{"formula": "BaAu4Se3", "sg": "Cmcm", "xc": "r²SCAN", "density [g/cm³]": 10.01, "mean distance to the nearest neighbour [Å]": 2.703, "lattice constant a [Å]": 3.982, "lattice constant b [Å]": 17.43, "lattice constant c [Å]": 11.11, "mean distance from the Au site to its first shell of neighbours [Å]": 2.969}
{"formula": "Ti4AuZn3", "sg": "P4/mmm", "xc": "r²SCAN", "density [g/cm³]": 7.778, "mean distance to the nearest neighbour [Å]": 2.754, "lattice constant a [Å]": 2.877, "lattice constant c [Å]": 15.08, "mean distance from the Zn site to its 12 nearest neighbours [Å]": 2.789}
{"formula": "Sr2Pt3LiSn4", "sg": "P-4m2", "xc": "r²SCAN", "density [g/cm³]": 8.858, "mean distance to the nearest neighbour [Å]": 2.847, "lattice constant a [Å]": 4.645, "lattice constant c [Å]": 10.79, "mean distance from the Li site to its 4 nearest neighbours [Å]": 2.696}
{"formula": "K2PdH6", "sg": "Fm-3m", "xc": "HSE06", "density [g/cm³]": 2.303, "mean distance to the nearest neighbour [Å]": 1.913, "lattice constant a [Å]": 8.193, "mean distance from the K site to its 12 nearest neighbours [Å]": 2.928}
{"formula": "NbAu₂Co", "sg": "P4/mmm", "xc": "PBEsol", "density [g/cm³]": 14.69, "mean distance to the nearest neighbour [Å]": 2.677, "lattice constant a [Å]": 3.786, "lattice constant c [Å]": 4.303, "mean distance from the Au site to its 12 nearest neighbours [Å]": 2.803}
{"formula": "NbPd₂CoSi₄", "sg": "Pm", "xc": "r²SCAN", "density [g/cm³]": 7.051, "mean distance to the nearest neighbour [Å]": 2.361, "lattice constant a [Å]": 5.519, "lattice constant b [Å]": 3.643, "lattice constant c [Å]": 5.683, "β of the conventional cell [°]": 100.5}
{"formula": "Pb₂ScNbO₆", "sg": "C2/m", "xc": "r²SCAN", "density [g/cm³]": 8.036, "mean distance to the nearest neighbour [Å]": 2.128, "lattice constant a [Å]": 9.900, "lattice constant b [Å]": 5.743, "lattice constant c [Å]": 5.787, "β of the conventional cell [°]": 125.5}
{"formula": "Ag₆BiSbO₈", "sg": "R3", "xc": "r²SCAN", "density [g/cm³]": 7.853, "mean distance to the nearest neighbour [Å]": 2.091, "lattice constant a [Å]": 8.372, "lattice constant c [Å]": 11.56, "mean distance from the Sb site to its 4 nearest neighbours [Å]": 1.952}